{"compound": "gaseous HfCp2Me2", "system": "name: bis(cyclopentadienyl)dimethylhafnium", "method": "ωB97X-D3(BJ)", "shortest Hf–C bond length (central atom to ligand) [Å]": 2.255, "maximum centre-to-ligand Hf–C distance [Å]": 2.530, "angle C-Hf-C [°]": 97, "C–Hf–Cg angle (Cg = Cp ring centroid) [°]": 106, "∠Cp–Hf–Cp [°]": 132}